Calculated properties

Task: estimate the TM result for the (010) surface of Sr3As2 (Immm) (11.9 Å film).
Answer: ionisation energy 3.05 eV

Task: estimate the GGA-PBEsol result for the (010) surface of MnZnF4 (P21/c) (7.2 Å film) (remark: not the ground state).
Answer: ionisation energy 5.71 eV

Task: estimate the GGA-PBEsol result for trigonal AlGa3PSb3(11-20) (P3m1, no. 156) (6.3 Å slab).
Answer: ionisation energy 5.01 eV

Task: estimate the rVV10 result for a two-dimensional crystal of monoclinic PtS2Se2Sn (Cm, no. 8) (layer count 1) (remark: doubtful).
Answer: ionisation energy 5.56 eV

Task: estimate the optB86b-vdW result for monoclinic Al4As4InP(010) (Cm, no. 8) (8.1 Å slab).
Answer: ionisation energy 5.49 eV

Task: estimate the GGA-PBEsol result for orthorhombic Ga2N3Sc(010) (Cmc2_1, no. 36) (8.6 Å slab).
Answer: ionisation energy 5.44 eV

Task: estimate the r2SCAN+D3(BJ) result for monoclinic O2Sc(010) (C2/m, no. 12) (8.4 Å slab).
Answer: ionisation energy 4.78 eV

Q: What does MS1 give for monoclinic BiSe3Sn(010) (P2_1/m, no. 11) (8.1 Å slab)?
A: The ionisation energy is 5.08 eV.

Task: estimate the GGA-PBEsol result for monoclinic Ca2O8Zr3(100) (C2/m, no. 12) (15.7 Å slab).
Answer: ionisation energy 4.45 eV

Q: What does r2SCAN meta-GGA give for rhombohedral ordered Mg0.2Cd0.8Te(11-20) (R3m, no. 160) (6.9 Å slab)?
A: The ionisation energy is 5.58 eV.

Q: What does r2SCAN meta-GGA give for tetragonal Ba2CuO6U(100) (I4/m, no. 87) (8.5 Å slab)?
A: The ionisation energy is 4.61 eV.

Task: estimate the BEEF-vdW result for a two-dimensional crystal of monoclinic Mo2Se5TeV (Cm, no. 8) (layer count 1) (remark: doubtful).
Answer: ionisation energy 5.66 eV

Q: What does GGA-PBEsol give for monoclinic S3SbY(010) (P2_1/m, no. 11) (6.1 Å slab)?
A: The ionisation energy is 5.56 eV.

Q: What does HISS+SOC give for the (010) surface of GaAl2Sb3 (Cc) (13.0 Å film)?
A: The ionisation energy is 5.23 eV.

Q: What does sX-LDA give for orthorhombic Ba2CaS3(100) (Immm, no. 71) (8.6 Å slab)?
A: The ionisation energy is 4.56 eV.

Q: What does r2SCAN meta-GGA give for the (110) surface of SrAuAs (I41md) (7.7 Å film)?
A: The ionisation energy is 3.85 eV.

Task: estimate the GGA-PBEsol result for trigonal Al4AsN2P(11-20) (P3m1, no. 156) (8.8 Å slab).
Answer: ionisation energy 4.86 eV

Task: estimate the HSE12s result for monoclinic MgO4Ru(001) (P2_1/c, no. 14) (5.0 Å slab) (remark: doubtful: this k-mesh is coarse for a metal).
Answer: ionisation energy 6.95 eV

Q: What does r2SCAN meta-GGA give for the (11-20) surface of Ga4AlP5 (R3m) (7.7 Å film)?
A: The ionisation energy is 5.70 eV.

Q: What does DFT-LDA give for the (100) surface of CsRbOsO4 (I-4) (16.6 Å film)?
A: The ionisation energy is 4.32 eV.

Task: estimate the r2SCAN meta-GGA result for tetragonal Cl2F2Fr2Hg(100) (I4/mmm, no. 139) (5.0 Å slab).
Answer: ionisation energy 5.89 eV

Task: estimate the MS0 result for the (100) surface of AlSiP3 (Pnma) (8.8 Å film) (remark: doubtful: the cells may differ in a second way, such as a distortion that only some of them made, so their differences needn't come from the stated change).
Answer: ionisation energy 5.07 eV

Task: estimate the r2SCAN+D4 result for hexagonal CsI3Mg(10-10) (P6_3/mmc, no. 194) (21.1 Å slab).
Answer: ionisation energy 5.54 eV

Task: estimate the HSE06 hybrid DFT result for B8 BaO(10-10) (6.5 Å slab).
Answer: ionisation energy 2.62 eV
When BaO (Fm-3m) is measured, the ionisation energy is 5 eV (photoemission threshold).